Calculated properties

[DFT-r2SCAN] ErCoSb [F-43m]: G-modulus = 55 GPa, modulus of elasticity in tension = 137 GPa
[DFT-r2SCAN] Hf2Fe3Co [R-3m]: G-modulus = 87 GPa, modulus of elasticity in tension = 221 GPa
[DFT-r2SCAN] Sr3HfV2O9 [P-3m1]: G-modulus = 108 GPa, modulus of elasticity in tension = 273 GPa
[DFT-r2SCAN] Ba3Ta6Si4O26 [P-62m]: G-modulus = 83 GPa, modulus of elasticity in tension = 199 GPa
[DFT-r2SCAN] Hf2IrAl3 [R-3m]: G-modulus = 107 GPa, modulus of elasticity in tension = 263 GPa
[DFT-r2SCAN] KNbS2 [P6_3/mmc]: G-modulus = 49 GPa, modulus of elasticity in tension = 121 GPa
[r2SCAN+rVV10] KAuH3 [Cmmm]: G-modulus = 11 GPa, modulus of elasticity in tension = 29 GPa
[DFT-r2SCAN] TaO(AsO4) [Cmc2_1]: G-modulus = 45 GPa, modulus of elasticity in tension = 109 GPa
[DFT-r2SCAN] Pd5Cu2In2 [P42/mnm]: G-modulus = 47 GPa, modulus of elasticity in tension = 128 GPa
[r2SCAN+rVV10] magnesium thioaluminate (MgAl2S4) [Fd-3m]: G-modulus = 39 GPa, modulus of elasticity in tension = 103 GPa
[DFT-r2SCAN] Na2B3C3 [P6_3/mcm]: G-modulus = 67 GPa, modulus of elasticity in tension = 170 GPa
[DFT-r2SCAN] AlTi7N8 [Fm-3m]: G-modulus = 195 GPa, modulus of elasticity in tension = 478 GPa
[DFT-r2SCAN] shandite-type Ni3In2Se2: G-modulus = 34 GPa, modulus of elasticity in tension = 90 GPa
[DFT-r2SCAN] Sc2PdSi3 [P63/mmc]: G-modulus = 65 GPa, modulus of elasticity in tension = 165 GPa
[DFT-r2SCAN] Fe4Te5 [P2/c]: G-modulus = 10 GPa, modulus of elasticity in tension = 24 GPa
[DFT-r2SCAN] TlCuPSe3 [P2_1/c]: G-modulus = 7 GPa, modulus of elasticity in tension = 19 GPa